First-principles data

α-cristobalite SiO2(101) with a single-silanol surface concentration of 4.9 × 10¹⁴ cm⁻², reaction O-H* + Si3H8 → O-SiH2(SiH3)* + SiH4 (first ligand exchange), periodic cell with a 1.63 nm² cross section by r2SCAN+rVV10 (remark: this method missed its lab check on barriers) => energy barrier relative to the adsorbed reactants 1.80 eV, ΔE‡ relative to separated reactants 1.31 eV, ΔE‡_rev (adsorbed products → TS) 2.48 eV, overall barrier Eb (biggest climb from any state to a downstream state, up to and including desorption) 1.80 eV